Computed values

We ran PBE0-D3(BJ)/SMD//B3LYP-D4 on Ge-N cleavage by aqueous HF2⁻ etchant on surface-oxidized Ge nitride (surface cluster model GeF3-NH2) (3 further explicit waters, etchant at 1 mol/L, associative path) (remark: this method missed its lab check; the change with temperature is unreliable; another path, with a much lower barrier, may be taken instead) and found that its base-10 logarithm of the per-bond Eyring rate in s⁻¹ at 80 °C and an etchant concentration of 1 mol L⁻¹ is 2.9.
We ran LAK on r2SCAN geometries on a Ga atom (bonded to 4 O; 3.78 Å from the defect) at interstitial H (charge +1; as a hydroxyl; nearest metals Ga at 2.4 Å, Ga at 2.4 Å, Zn at 2.6 Å, Zn at 2.7 Å and In at 2.8 Å) in amorphous 1:2:1 indium-gallium-zinc oxide (remark: such values missed their lab check; a learned potential made the glass) and found that its nuclear quadrupole coupling constant C_Q of ⁷¹Ga is 12.0 MHz.
We ran rev-vdW-DF2 on H2 on Ru(10-15) with 1.8 chd nm⁻² preadsorbed (1.69 nm² cell, chd: 1,3-cyclohexadiene) (remark: this method missed its lab check on clean surfaces; an adsorbed state may be short-lived; it may split as it lands) and found that its chemisorption or physisorption energy (negative if bound) is -0.55 eV.
When the band of the Si-O stretch of O bonded to Ru and Si (one mode per cell) at the reacting site after the step O-H* + RuCp2 → O-Ru(C5H5)* + CpH on Q³ α-cristobalite SiO2(101) surface (4.9 SiOH nm⁻²) (1.6 nm² cell) is calculated with r2SCAN+rVV10 (remark: not checked against measurements; the product may have lower forms), the IR intensity per cell with the field normal to the surface is 240 km/mol.
We ran r²SCAN on an O atom (bonded to 2 In and 1 Ga; 2.68 Å from the defect) at interstitial H (charge -1; as a hydroxyl; nearest metals Ga at 2.3 Å, Ga at 2.4 Å, In at 2.6 Å, In at 2.8 Å and Ga at 3.0 Å) in amorphous ternary oxide containing indium and gallium in a mole ratio of 2 to 1 (remark: such values missed their lab check; a learned potential made the glass; it may ionize in a larger cell; metals trap two of the electrons, and in HSE06 such forms are almost never as stable as charge +1; includes a lasting rearrangement of the glass) and found that its ¹⁷O quadrupole coupling constant (C_Q) is 5.34 MHz and its electric field gradient asymmetry parameter is 0.13.
We ran r2SCAN with semicore states on a Ga atom (bonded to 4 O at 1.82 to 1.89 Å) in amorphous 3:1:1 indium-gallium-zinc oxide (defect-free, quenched sample 7) (remark: such values missed their lab check; a learned potential made the glass; the sign means little, as η is near 1) and found that its nuclear quadrupole coupling constant C_Q of ⁷¹Ga is -15.2 MHz.
We ran HSE06 on Mg_Zr–Y_Zr in baddeleyite (zirconia) (charge 0, spin 1/2, about C1 symmetry, nucleus: O with 3 Zr at 2.06 to 2.16 Å, 3.33 Å from the atom with the most spin) and found that its smallest-magnitude principal value of the ¹⁷O hyperfine tensor is -1.99 MHz, its oxygen-17 hyperfine interaction tensor eigenvalue with the middle absolute value is -2.11 MHz, its principal component of A(¹⁷O) with the largest absolute value is -34.7 MHz and its A_iso^core(¹⁷O) is 9.17 MHz.
When the point defect W_C in 4H-silicon carbide (4H polytype, hexagonal (h) C site, charge +2, W relaxed off the site, like an interstitial beside a vacancy, no free-carrier scattering, 1e20 defects/cm³, averaged over directions) is calculated with PBEsol (partly with r2SCAN force constants) + T-matrix and Boltzmann transport (remark: the same calculation in r2SCAN missed its lab check on dopants that give free carriers; the defect's scattering is probably a little low; from a small supercell, whose images affect the defect strongly), the lattice contribution to the thermal conductivity at 200 K is 106 W/(m K), the lattice contribution to the thermal conductivity at 400 K is 65.4 W/(m K) and the lattice contribution to the thermal conductivity at 600 K is 51.2 W/(m K).
We ran r²SCAN on As_N–Zn_Ga in gallium nitride (GaN) (charge +1, atom: Zn with 3 N at 1.94 Å and 1 As at 2.35 Å, part of the defect) (remark: the ground state's spin is unsure) and found that its ground-state Bader charge of Zn is 0.99 e.
When C on Al's site next to Cl on O's site in α-Al2O3 in R-3c (charge +1, C1 symmetry, local vibrational mode: the 2nd highest of 3) is calculated with PBEsol at r2SCAN's lattice (remark: its lab check passed, but had no case like this), the ω_harm is 1008 1/cm.
When an In atom (bonded to 5 O; to 6 O without the defect; 2.39 Å from the defect) at an O vacancy holding one H (charge -1; as H on metal; the missing O was bonded to 2 In and 2 Zn; nearest metals Zn at 1.7 Å, Zn at 2.0 Å, In at 2.3 Å, In at 2.4 Å and Ga at 3.5 Å) in amorphous In-Ga-Zn oxide (In:Ga:Zn = 5:1:3) is calculated with HSE06 on r2SCAN geometries (remark: such values missed their lab check, which had only other elements; a learned potential made the glass; it may ionize in a larger cell; metals trap two of the electrons, and in HSE06 such forms are almost never as stable as charge +1; the sign means little, as η is near 1), the ¹¹⁵In C_Q is -180 MHz.
When a single Fe adatom on monolayer WS2 is calculated with HSE06//r2SCAN+rVV10 (remark: the same calculation in r2SCAN+rVV10 missed its lab check on barriers; assumes that the spin changes freely along the path), the minimum activation energy for surface diffusion by hopping is 0.588 eV.
When Pt on Si's site next to interstitial Li in diamond cubic Si in Fd-3m (net spin 1 μB at charge 0 and 2 μB at charge -1) is calculated with HSE06 (remark: the spin is unsure; such values missed their lab check), the energy released on relaxing charge state 0 from the equilibrium geometry of charge state -1 to its own is 0.11 eV, the Huang–Rhys S of the final charge state 0 after a vertical transition at the geometry of charge state -1 is 5.1, the effective harmonic phonon energy of the q = 0 potential energy curve in the 0/-1 configuration coordinate diagram is 21 meV, the energy released on relaxing charge state -1 from the equilibrium geometry of charge state 0 to its own is 0.11 eV, the Huang–Rhys S of the final charge state -1 after a vertical transition at the geometry of charge state 0 is 5.3 and the effective harmonic phonon energy of the q = -1 potential energy curve in the 0/-1 configuration coordinate diagram is 20 meV.
We ran ωB97M-V/SMD//B3LYP-D4 on the first transition state in the aqueous oxidation of the Si-As bond of SiH2(OH)-AsH2 (a cluster model of arsenic-doped silicon) by peracetic acid with HF (3 further explicit waters, etchant at 1 mol/L, its parts already together, multistep oxidation; at this point: Si-O forms and H transfer) and found that its Si-As WBO (bond to leaving group) is 0.87, its charge of the central Si in Knizia's intrinsic atomic orbital scheme is 1.01 e, its IAO charge q(As) of the leaving atom is -0.19 e and its Wiberg index for the partially formed Si-O bond is 0.23.
We ran r2SCAN+rVV10 on a lone Zn adatom on stepped Rh(111) at the B step (triangular microfacet) (remark: the slab's magnetism may be an artefact) and found that its total-energy difference, adatom at the base of the step minus adatom on the terrace is -0.713 eV.
We ran rev-vdW-DF2 on an ordered monolayer of the thiol C6HF5S (R-SH → RS* + H*, R = pentafluorophenyl, H* on a surface anion) on pristine AlN(10-10) (remark: not checked against measurements; a small difference, which magnifies errors) and found that its differential reaction energy per molecule from 2.59 to 3.24 molecules/nm² (negative = favorable) is -3.5 eV and its differential reaction energy per molecule from 3.24 to 4.32 molecules/nm² (negative = favorable) is -1.9 eV.
When the point defect Ca_Sc in monoclinic ordered Sc0.125Al0.875N in Cm (an ordered alloy, in the growth that favours it most, with chemical potentials relative to the elements of -1.15 eV for Ca and -3.33 eV for Sc) is calculated with r2SCAN with HSE06 band edges (remark: the host itself is unstable; the chemical potentials are unsure; not checked against measurements), the defect formation energy of the -1 charge state for E_F at the valence band edge is 3.87 eV and the formation energy with the Fermi level at midgap is 1.20 eV.
We ran r²SCAN on cubic trinickel aluminide (Ni3Al) in Pm-3m (L12 structure, in shear on (111) along [11-2], other stresses relaxed) (remark: past the first instability in PBEsol) and found that its τ_true(γ = 14%) is 5.58 GPa, its τ_true(γ = 15.2%) is 5.62 GPa, its τ_true(γ = 17.5%) is 5.50 GPa and its τ_true(γ = 21%) is 4.92 GPa.
We ran rev-vdW-DF2 on the reaction Cu(vtms)* → Cu* + vtms* on Al/Cu-terminated η2-CuAl(001) (axes b < c < a) (vtms: vinyltrimethylsilane, SiC5H12) (remark: this method missed its lab check; DFT didn't follow the whole path) and found that its activation energy (E_a) relative to the adsorbed reactant state is 0.42 eV.
We ran RPBE//rev-vdW-DF2 on the reaction IrF6* → IrF5* + F* on Ir(211) precovered with 3.7 Al per nm² (1.09 nm² cell) (remark: the surface itself rearranges; the top lies below the separated reactants or products) and found that its apparent activation energy relative to the gas-phase reactant is -4.20 eV.
When a Si dangling bond (backed by two Si and one Ge, a centre of the Pb family) with added NH2 near the interface of SiO2/Si0.75Ge0.25(001) strained to Si (0.9 Å into the Si0.75Ge0.25 from interface 1) is calculated with HSE06 (remark: one site in one model; shallow levels aren't counted; a lower structure may be missing), the sole stable charge state within the Si0.75Ge0.25 band gap is 0.00 e.
When Ir(EtCp)(CO)2 + CH3 → Ir(cyclo[C(CHCH3)CHCHCHCH])(CO)2 + CH4 in the gas phase is calculated with transition-state theory with Eckart tunneling on ωB97M-V//ωB97X-D3(BJ) (remark: not checked against measurements), the log10 of the per-collision reaction probability at 100 °C in the high-pressure limit is -8.8, the log10 of the per-collision reaction probability at 200 °C in the high-pressure limit is -8.0, the log10 of the per-collision reaction probability at 300 °C in the high-pressure limit is -7.4 and the log10 of the per-collision reaction probability at 400 °C in the high-pressure limit is -6.9.
We ran r²SCAN on Co in P63/mmc (in shear on (11-22) along [-1-123], other stresses relaxed) (remark: not checked against measurements; the functionals may not fail in the same way; this functional wrongly puts hcp cobalt above fcc, which may make its peak early) and found that its engineering shear strain at peak shear stress is 8.8 %.
When Sc-substituted polar orthorhombic HfO2 with Sc on 6.25% of cation sites and 1.56% of the O sites vacant to compensate it (clamped to the polar phase's (001) plane at +3% biaxial strain, in its own lowest orientation, one quasi-random Hf30Sc2O63 cell) is calculated with HSE06 on r2SCAN+rVV10 geometries (remark: not checked against measurements), the calculated band gap (counting any defect levels) is 5.16 eV.
When Ta_i migration in hexagonal lanthanum oxide (path: the lowest for long-range travel within one plane, charge +2) is calculated with PBEsol (remark: a rival form or path lies close; the supercell may bias an open shell's anisotropy; not checked against measurements), the lowest eigenvalue of the saddle-point elastic dipole tensor relative to the orientation-averaged ground state (positive for lattice expansion) is 8.5 eV, the second-largest eigenvalue of the migration dipole tensor P_sad − ⟨P_gs⟩, ground state averaged over its orientations, positive sign for dilation is 11.2 eV and the maximum eigenvalue of the elastic dipole difference P_saddle − ⟨P_gs⟩, with ⟨ ⟩ the average over orientations (positive = expansive) is 14.2 eV.
When Al_Zr–Ga_Hf in ordered Hf0.5Zr0.5O2 in Pc (polar orthorhombic phase, Hf and Zr in alternate (001) planes, charge -1, spin 1/2, about C1 symmetry, nucleus: Ga with 5 O at 1.92 to 2.12 Å, part of the defect, 2.31 Å from the atom with the most spin) is calculated with HSE06 (remark: this charge is never the stable one; the isotropic part lacks core polarization), the smallest-magnitude principal value of the ⁶⁹Ga hyperfine tensor is -21.8 MHz, the intermediate-magnitude principal value of the ⁶⁹Ga hyperfine tensor is -22.2 MHz and the gallium-69 hyperfine parameter along the principal axis of strongest coupling is -22.8 MHz.
When hafnium diffusion via vacancies in orthorhombic dinickel silicide (Ni2Si) in Pnma (on Ni's site, paired with a vacancy of Ni, axes b < a < c) is calculated with RPBE on r2SCAN geometries (remark: not checked against measurements; activation energies built on it missed their lab check), the migration barrier E_m (∥ [100]) is 1.75 eV, the upper limit of the migration energy within the (001) plane is 1.80 eV, the E_m (3D), upper bound is 2.05 eV and the highest saddle-point energy for solute jumps, relative to the most stable solute–vacancy pair is 1.80 eV.
When Sr-alloyed rock-salt CaO containing 2 Sr in place of Ca per 16 formula units (one quasi-random cell, stress-free, space group Fmmm) is calculated with DD-PBE0 on r2SCAN+rVV10 geometries (remark: not checked against measurements), the calculated band gap is 6.05 eV.
We ran RPBE on the fcc Au Σ9 (221)[1-10] symmetric tilt GB (pulled along its normal at 0 K with the lateral lattice held, 76-site bicrystal 5.8 Å across at its narrowest with boundaries 13 Å apart, 450 eV cutoff, strain counted from the clean bicrystal's length, tension positive) and found that its normal stress σ at a strain of 0% is 0.2 GPa, its normal stress σ at a strain of 3% is 3.2 GPa, its normal stress σ at a strain of 6% is 5.2 GPa, its normal stress σ at a strain of 9% is 5.7 GPa and its normal stress σ at a strain of 12% is 4.0 GPa.
We ran RPBE on r2SCAN geometries on the point defect Cd_i in cubic trinickel silicide (Ni3Si) in Pm-3m (remark: not checked against measurements; it pushes an atom of Ni off its site) and found that its solution energy of Cd relative to bulk Cd is 4.75 eV.
When Ti_Ta at a ⟨100⟩-type edge dislocation in cubic tantalum (Ta) in Im-3m (Burgers vector ⟨100⟩, line along ⟨011⟩, glide plane (011), one defect per 9.3 Å of line) is calculated with r2SCAN on PBEsol geometries (remark: this method missed its lab check), the E_b to the dislocation, positive if attractive is 0.60 eV.
When a Zn atom (bonded to 5 O at 1.91 to 2.28 Å) in amorphous ternary oxide containing gallium and zinc in a mole ratio of 1 to 1 (defect-free, quenched sample 6) is calculated with r2SCAN with semicore states (remark: such values missed their lab check; a learned potential made the glass; the sign means little, as η is near 1), the ⁶⁷Zn quadrupolar coupling constant C_Q is 13.4 MHz.